Compound & System & Functional & Remark & Vineyard attempt frequency (across [-110]) [THz] & Magnitude of the saddle's imaginary frequency (across [-110]) [THz] \\
\hline
tungsten vacancy at the silicon/tungsten-terminated (110) face of WSi$_{2}$ in the C11b structure & ideal truncation of the bulk crystal & r2SCAN & not checked against measurements; may not be converged with the cell's size; this ideal face wouldn't be stable in equilibrium & 20 & 2.7 \\